Calculated properties

Ge2 Si1 (space group P3m1, no. 156), neutral Si vacancy (site 4 of 4), 36-atom host supercell, Si-rich regime | PET-MAD-S 1.6 (machine-learned potential) | formation energy: 2.71 eV
Pt1 Sn4 (space group Ccce, no. 68), (001) facet, d_slab = 9.6 Å | PBEsol (remark: doubtful: it includes the strain energy of another functional's geometry) | E_surf: 0.75 J m⁻²
Ga1 In1 Se2 (space group Pm, no. 6), 2D sheet, 1L | LDA | electron affinity χ: 4.42 eV
Al1 As6 Ga3 In2 (space group C2, no. 5) | PBEsol | ΔH_f: -0.28 eV atom⁻¹